{"compound": "PbS", "space_group": "P63/mmc", "system": "(11-20) surface, 12.2 Å film", "method": "HSE06 hybrid DFT", "EA [eV]": 3.48, "measured": "PbS (Fm-3m): electron affinity 4.6 eV (300 K)"}